Calculated properties

- CsLaSTe (#160), -2.4% (0001) biaxial strain: CHGNet 0.3.0 (machine-learned potential) energy relative to the unstrained cell 3.806 meV/atom, mean in-plane stress, positive in tension -0.710 GPa